{"formula": "the reaction RuH(PF3)3* → Ru(PF3)3* + H* on Ru(0001)", "xc": "rev-vdW-DF2", "remark": "this method missed its lab check", "activation barrier from the adsorbed reactant [eV]": 0.12}
{"formula": "the reaction MoH* → Mo* + H* on Mo(111)", "xc": "rev-vdW-DF2", "remark": "this method missed its lab check", "activation barrier from the adsorbed reactant [eV]": 0.23}